DFT results

With r²SCAN, we obtain for fcc Cu bicrystal with an asymmetric 52.2° Σ75 boundary (3 -4 0)∥(2 -11 10) and interstitial N at the boundary (site ranked 2 of 90 from the most stable by a learned potential, 1.04 solute atoms per nm²) (remark: not checked against measurements; may depend on the cell's size) a ΔE_seg (reference: solute at its most stable site in bulk Cu, negative = favourable) of -0.73 eV.